Calculated properties

crystal  space group  case  method  compression modulus [GPa]
TlNO3  Pnma  -  r²SCAN+rVV10  24
ScB2C  Pbam  -  DFT-PBE  193
K₂NaNbO₄  P2₁/m  -  DFT (r2SCAN)  39
NaNi₂AlO₆  C2/m  -  r²SCAN+rVV10  89
Pb6Al2Ge6O21  P321  -  r²SCAN+rVV10  50
CsCo₂In₉  P6/mmm  -  DFT (r2SCAN)  56
NbMoBC  Cmcm  -  DFT-PBE  296
Hf₄AsTe₃  P6̄m2  -  DFT (r2SCAN)  112
Ti₂CoNi  Fm3̄m  nonmagnetic calculation  DFT (r2SCAN)  184
ullmannite NiSbS  -  -  DFT (r2SCAN)  102
1144-type RbSrFe₄As₄  -  -  DFT (r2SCAN)  44
RbSb  P2₁2₁2₁  -  r²SCAN+rVV10  15
Sr₄Bi₂O  I4/mmm  nonmagnetic calculation  DFT (r2SCAN)  42
LiBaBi  P6₃/mmc  -  r²SCAN+rVV10  30
WRuB₂  Pmc2₁  -  DFT (r2SCAN)  335
TaV2Al3B3  Cmcm  -  DFT-PBE  178
Sr2ZnO2I2  I4/mmm  -  r²SCAN+rVV10  36
Sc₄ReRu₆As₆  Im3̄m  -  DFT (r2SCAN)  191
HfFe4Si2  Pnnm  -  DFT (r2SCAN)  165
CaAl₂O₄  Cmcm  -  DFT (r2SCAN)  199
Ni₃Ga  Pm3̄m  -  DFT (r2SCAN)  203
TiVSe2  P-3m1  -  DFT (r2SCAN)  83
TiTc2Ga  Fm-3m  -  DFT (r2SCAN)  216
VIr₃Ge₄  Pm  -  DFT (r2SCAN)  158